CdPSb (P41212) (temperature: 300) was studied in Boltzmann equation in r²SCAN, where its mean lattice thermal conductivity at 300 K by the Boltzmann equation in r2SCAN equals 3.81 W/(m K), its lattice thermal conductivity in its worst direction at 300 K by the Boltzmann equation in r2SCAN equals 3.73 W/(m K), its ratio of the best direction's lattice thermal conductivity to the worst's at 300 K by the Boltzmann equation in r2SCAN equals 1.03, its mean width of the phonons, as a share of their frequency, at 300 K by the Boltzmann equation in r2SCAN equals 1.08 % and its share of the lattice thermal conductivity that is tunnelling between modes at 300 K by the Boltzmann equation in r2SCAN equals 2.28 %.
CdSb8Zn3 (P21) (temperature: 300) was studied in Boltzmann equation in r²SCAN+rVV10, where its mean lattice thermal conductivity at 300 K by the Boltzmann equation in r2SCAN equals 4.32 W/(m K), its lattice thermal conductivity in its worst direction at 300 K by the Boltzmann equation in r2SCAN equals 3.75 W/(m K), its ratio of the best direction's lattice thermal conductivity to the worst's at 300 K by the Boltzmann equation in r2SCAN equals 1.23, its mean width of the phonons, as a share of their frequency, at 300 K by the Boltzmann equation in r2SCAN equals 1.17 % and its share of the lattice thermal conductivity that is tunnelling between modes at 300 K by the Boltzmann equation in r2SCAN equals 1.97 %.
Within Boltzmann equation in r²SCAN+rVV10, AlCsSb4 (Pnma) (temperature: 300) is found to have a mean lattice thermal conductivity at 300 K by the Boltzmann equation in r2SCAN of 1.59 W/(m K), a lattice thermal conductivity in its worst direction at 300 K by the Boltzmann equation in r2SCAN of 0.74 W/(m K), a ratio of the best direction's lattice thermal conductivity to the worst's at 300 K by the Boltzmann equation in r2SCAN of 4.39, a mean width of the phonons, as a share of their frequency, at 300 K by the Boltzmann equation in r2SCAN of 0.97 % and a share of the lattice thermal conductivity that is tunnelling between modes at 300 K by the Boltzmann equation in r2SCAN of 4.61 %.
Within Boltzmann equation in r²SCAN+rVV10, Be4GeTe5 (P3m1) (temperature: 300) is found to have a mean lattice thermal conductivity at 300 K by the Boltzmann equation in r2SCAN of 12.91 W/(m K), a lattice thermal conductivity in r2SCAN with dispersion forces at 300 K in the worst direction of 3.27 W/(m K), a ratio of the lattice thermal conductivity in r2SCAN with dispersion forces at 300 K in the best direction to that in the worst of 5.4, a mean width of the phonons, as a share of their frequency, in r2SCAN with dispersion forces at 300 K of 0.5 % and a share of the lattice thermal conductivity that is tunnelling between modes at 300 K by the Boltzmann equation in r2SCAN of 0.48 %.
CaCo2N2Sr (Pmmm) (temperature: 300) was studied in Boltzmann equation in r²SCAN (remark: without scattering by spins), where its mean lattice thermal conductivity at 300 K by the Boltzmann equation in r2SCAN equals 29.81 W/(m K), its lattice thermal conductivity in r2SCAN at 300 K in the worst direction equals 10.05 W/(m K) and its ratio of the lattice thermal conductivity in r2SCAN at 300 K in the best direction to that in the worst equals 6.7.
Within Boltzmann equation in r²SCAN, Bi4Cu3La3 (I-43d) (temperature: 300) is found to have a mean lattice thermal conductivity at 300 K by the Boltzmann equation in r2SCAN of 2.19 W/(m K), a lattice thermal conductivity in its worst direction at 300 K by the Boltzmann equation in r2SCAN of 2.19 W/(m K), a ratio of the best direction's lattice thermal conductivity to the worst's at 300 K by the Boltzmann equation in r2SCAN of 1.00, a mean width of the phonons, as a share of their frequency, at 300 K by the Boltzmann equation in r2SCAN of 1.10 % and a share of the lattice thermal conductivity that is tunnelling between modes at 300 K by the Boltzmann equation in r2SCAN of 10.07 %.
Within Boltzmann equation in r²SCAN, Ag2O4PtZn (P-31m) (temperature: 300, grain: 50) is found to have a mean lattice thermal conductivity at 300 K by the Boltzmann equation in r2SCAN of 9.91 W/(m K), a lattice thermal conductivity in its worst direction at 300 K by the Boltzmann equation in r2SCAN of 9.73 W/(m K), a ratio of the best direction's lattice thermal conductivity to the worst's at 300 K by the Boltzmann equation in r2SCAN of 1.06, a mean width of the phonons, as a share of their frequency, at 300 K by the Boltzmann equation in r2SCAN of 1.94 %, a share of the lattice thermal conductivity that is tunnelling between modes at 300 K by the Boltzmann equation in r2SCAN of 3.39 % and a mean lattice thermal conductivity in r2SCAN at 300 K in grains of 50 nm of 4.4 W/(m K).
Within Boltzmann equation in r²SCAN, AgMo9NaSe11Tl2 (Cc) (temperature: 300) is found to have a mean lattice thermal conductivity at 300 K by the Boltzmann equation in r2SCAN of 0.29 W/(m K), a lattice thermal conductivity in its worst direction at 300 K by the Boltzmann equation in r2SCAN of 0.27 W/(m K), a ratio of the best direction's lattice thermal conductivity to the worst's at 300 K by the Boltzmann equation in r2SCAN of 1.22, a mean width of the phonons, as a share of their frequency, in r2SCAN at 300 K of 4.0 % and a share of the lattice thermal conductivity that is tunnelling between modes in r2SCAN at 300 K of 65 %.
Within Boltzmann equation in r²SCAN, Al2Au3CuGa2Te8 (P-4) (temperature: 300) is found to have a mean lattice thermal conductivity at 300 K by the Boltzmann equation in r2SCAN of 0.39 W/(m K) and a mean width of the phonons, as a share of their frequency, at 300 K by the Boltzmann equation in r2SCAN of 7.07 %.
As4BrPrSr2Y2 (R-3m) (temperature: 300) was studied in Boltzmann equation in r²SCAN+rVV10, where its mean lattice thermal conductivity at 300 K by the Boltzmann equation in r2SCAN equals 4.66 W/(m K), its lattice thermal conductivity in r2SCAN with dispersion forces at 300 K in the worst direction equals 2.51 W/(m K), its ratio of the lattice thermal conductivity in r2SCAN with dispersion forces at 300 K in the best direction to that in the worst equals 2.3, its mean width of the phonons, as a share of their frequency, in r2SCAN with dispersion forces at 300 K equals 0.8 % and its share of the lattice thermal conductivity that is tunnelling between modes at 300 K by the Boltzmann equation in r2SCAN equals 3.49 %.
Within Boltzmann equation in r²SCAN, double perovskite Ba2InO6Ta (temperature: 300) is found to have a mean lattice thermal conductivity at 300 K by the Boltzmann equation in r2SCAN of 6.91 W/(m K), a lattice thermal conductivity in r2SCAN at 300 K in the worst direction of 6.90 W/(m K), a ratio of the best direction's lattice thermal conductivity to the worst's at 300 K by the Boltzmann equation in r2SCAN of 1.00, a mean width of the phonons, as a share of their frequency, at 300 K by the Boltzmann equation in r2SCAN of 1.99 % and a share of the lattice thermal conductivity that is tunnelling between modes at 300 K by the Boltzmann equation in r2SCAN of 5.37 %.
Within Boltzmann equation in r²SCAN+rVV10, Bi2NbRb7Sb2 (P21) (temperature: 300) is found to have a mean lattice thermal conductivity at 300 K by the Boltzmann equation in r2SCAN of 0.28 W/(m K), a lattice thermal conductivity in its worst direction at 300 K by the Boltzmann equation in r2SCAN of 0.27 W/(m K), a ratio of the best direction's lattice thermal conductivity to the worst's at 300 K by the Boltzmann equation in r2SCAN of 1.09, a mean width of the phonons, as a share of their frequency, in r2SCAN with dispersion forces at 300 K of 4.0 % and a share of the lattice thermal conductivity that is tunnelling between modes in r2SCAN with dispersion forces at 300 K of 37 %.
Within Boltzmann equation in r²SCAN+rVV10, As2Zn (P41212) (temperature: 300) is found to have a mean lattice thermal conductivity at 300 K by the Boltzmann equation in r2SCAN of 11.25 W/(m K), a lattice thermal conductivity in its worst direction at 300 K by the Boltzmann equation in r2SCAN of 9.43 W/(m K), a ratio of the best direction's lattice thermal conductivity to the worst's at 300 K by the Boltzmann equation in r2SCAN of 1.29, a mean width of the phonons, as a share of their frequency, at 300 K by the Boltzmann equation in r2SCAN of 0.86 % and a share of the lattice thermal conductivity that is tunnelling between modes at 300 K by the Boltzmann equation in r2SCAN of 1.64 %.
calcite-type BGaO3 (temperature: 300) was studied in Boltzmann equation in r²SCAN, where its mean lattice thermal conductivity at 300 K by the Boltzmann equation in r2SCAN equals 17.24 W/(m K), its lattice thermal conductivity in its worst direction at 300 K by the Boltzmann equation in r2SCAN equals 17.10 W/(m K), its ratio of the best direction's lattice thermal conductivity to the worst's at 300 K by the Boltzmann equation in r2SCAN equals 1.03, its mean width of the phonons, as a share of their frequency, at 300 K by the Boltzmann equation in r2SCAN equals 1.08 % and its share of the lattice thermal conductivity that is tunnelling between modes at 300 K by the Boltzmann equation in r2SCAN equals 2.09 %.
Within Boltzmann equation in r²SCAN, BeGa2O4 (I-42d) (temperature: 300) is found to have a mean lattice thermal conductivity at 300 K by the Boltzmann equation in r2SCAN of 24.95 W/(m K), a lattice thermal conductivity in r2SCAN at 300 K in the worst direction of 24.2 W/(m K), a ratio of the best direction's lattice thermal conductivity to the worst's at 300 K by the Boltzmann equation in r2SCAN of 1.09, a mean width of the phonons, as a share of their frequency, at 300 K by the Boltzmann equation in r2SCAN of 0.62 % and a share of the lattice thermal conductivity that is tunnelling between modes at 300 K by the Boltzmann equation in r2SCAN of 1.48 %.
AsCd2P (P212121) (temperature: 300) was studied in Boltzmann equation in r²SCAN+rVV10, where its mean lattice thermal conductivity at 300 K by the Boltzmann equation in r2SCAN equals 1.64 W/(m K), its lattice thermal conductivity in its worst direction at 300 K by the Boltzmann equation in r2SCAN equals 1.47 W/(m K), its ratio of the best direction's lattice thermal conductivity to the worst's at 300 K by the Boltzmann equation in r2SCAN equals 1.23, its mean width of the phonons, as a share of their frequency, at 300 K by the Boltzmann equation in r2SCAN equals 2.63 % and its share of the lattice thermal conductivity that is tunnelling between modes at 300 K by the Boltzmann equation in r2SCAN equals 7.44 %.